Calculated properties

When Ba5Sr12Ca (Cmmm) is calculated with r2SCAN meta-GGA, the d ln M/d ln V is 0.13 and the bulk modulus under hydrostatic loading is 11.1 GPa.
We ran r2SCAN meta-GGA on tetragonal intermetallic MgTi2V (#123) and found that its d ln M/d ln V is 1.45 and its bulk modulus under hydrostatic loading is 81.7 GPa.
We ran r2SCAN meta-GGA on tetragonal intermetallic Ba4Sr3Zn (#123) and found that its d ln M/d ln V is 0.01 and its bulk modulus under hydrostatic loading is 12.1 GPa.
We ran r2SCAN meta-GGA on YCo5Ga7 (Imm2) and found that its d ln M/d ln V is 1.27 and its bulk modulus under hydrostatic loading is 132 GPa.
We ran r2SCAN meta-GGA on rhombohedral intermetallic FeCu2Al4 (#166) and found that its d ln M/d ln V is 1.98 and its bulk modulus under hydrostatic loading is 120 GPa.
We ran r2SCAN meta-GGA on monoclinic intermetallic Fe3Pt4Cu2 (#12) and found that its d ln M/d ln V is 0.30 and its bulk modulus under hydrostatic loading is 205 GPa.
When tetragonal intermetallic TaNi8 (#139) is calculated with r2SCAN meta-GGA, the d ln M/d ln V is 2.24 and the bulk modulus under hydrostatic loading is 227 GPa.
We ran r2SCAN+rVV10 on monoclinic nickel manganese selenide NiMn2Se3 (#11) and found that its d ln M/d ln V is 0.44 and its bulk modulus under hydrostatic loading is 39.3 GPa.
We ran r2SCAN meta-GGA on monoclinic intermetallic V3Cr2Ga2 (#12) and found that its d ln M/d ln V is 3.45 and its bulk modulus under hydrostatic loading is 112 GPa.
When tetragonal intermetallic VPd6Cu (#123) is calculated with r2SCAN meta-GGA, the d ln M/d ln V is 2.64 and the bulk modulus under hydrostatic loading is 182 GPa.
We ran r2SCAN meta-GGA on trigonal barium scandium hafnium oxide Ba3Sc2HfO9 (#164) and found that its d ln M/d ln V is 0.32 and its bulk modulus under hydrostatic loading is 138 GPa.
When hexagonal chromium tin oxide CrSnO2 (#194) is calculated with r2SCAN+U, the d ln M/d ln V is 0.24 and the bulk modulus under hydrostatic loading is 148 GPa.